orthorhombic Si$_2$C$_3$ (Imma, No. 74), under biaxial strain of +2.4% in the (010) plane, other dimensions fixed; HSE06+D3(BJ); theoretical band gap: 0.0 eV